Simulation summary

Q: What does r2SCAN+rVV10 give for Rb3ErAc2Se6 (No. 12) (remark: 4f levels left out)?
A: The calculated smallest direct gap is 2.85 eV.

Task: estimate the r2SCAN result for Cu3In2(PO4)4 (No. 14).
Answer: n-type DOS effective mass 10 m_e, 300 K effective density of conduction-band states NC 8.2e+20 per cm³, E(next same-spin CB) − E(lowest CB) 0.02 eV, hole effective mass 5.7 m_e, valence band DOS mass 5.5 m_e and Nv at 300 K 3.2e+20 per cm³

Q: What does r2SCAN give for Ca2FeNi3As4 (No. 115)?
A: The net spin moment is 0.00 μ_B/atom.

Task: estimate the r2SCAN+rVV10 result for Ca2Bi (No. 139).
Answer: band gap pressure coefficient -26.0 meV/GPa, calculated dE_g/d ln V 0.91 eV, calculated logarithmic volume derivative of the minimum direct bandgap 1.80 eV and bulk modulus B 35.1 GPa